DFT results

With rev-vdW-DF2, we obtain for adsorbed CCHCHC on Ni(111) a shortest C-Ni distance (adsorbate C, surface Ni) of 1.80 Å, a longest C–C bond in the adsorbed species of 1.46 Å and an intra-adsorbate C–H bond length of 1.09 Å.
Calculations on CCN on the Al/Ni-terminated (110) surface of NiAl with rev-vdW-DF2 yield a shortest C-Ni distance (adsorbate C, surface Ni) of 1.97 Å, a shortest C-Al distance (adsorbate C, surface Al) of 2.13 Å, a d_C–C of the adsorbed species of 1.41 Å and an intra-adsorbate C–N bond length of 1.18 Å.